Simulation summary

formula; symmetry; method; formation energy [eV per atom]
Cr₃NiP₄; Cc, No. 9; PET-OMat-S (machine-learned potential); -0.50